crystal & space group & case & method & remark & result \\
\hline
monoclinic V$_{2}$BiTaO$_{10}$ & Pm & at 4 GPa & DFT (PBE) & - & lattice constant a 3.932 Å; lattice constant b 3.799 Å; lattice constant c 12.73 Å; density 5.690 g/cm³; mean distance to the nearest neighbour 1.828 Å; shortest distance from Bi to its first shell of neighbours 2.037 Å \\
tetragonal Bi$_{2}$Th & P4/nmm & - & PET-OMat-S (machine-learned potential) & without LO-TO splitting & highest zone-center phonon frequency 108 cm⁻¹ \\